When monoclinic Ca6S5 (C2/m) is calculated with HISS (remark: doubtful), the me* is 0.58 m0.
When orthorhombic Li2ZnGeS4 (Fmm2) is calculated with GGA-PBEsol (remark: doubtful: it relaxed to a cell whose proportions differ from the given one's by over 8%), the me* is 0.32 m0.
When orthorhombic Cs2LiSb (Cmcm) is calculated with vdW-DF-C09, the me* is 0.17 m0.
We ran TASK on monoclinic ordered HfS0.5Se1.5 (P21/m) (remark: doubtful) and found that its me* is 0.56 m0.
When tetragonal LiGaS2 (I-42d) is calculated with HSEsol, the me* is 0.36 m0.
We ran BEEF-vdW on monoclinic ordered SiS0.5Se1.5 (C2/m) and found that its me* is 0.95 m0.
When Cu3Al2InSe6 (C2) is calculated with HSE06+D3(BJ), the me* is 0.20 m0.
When rhombohedral KIrS2 (R-3m) is calculated with GGA-PBEsol, the me* is 0.38 m0.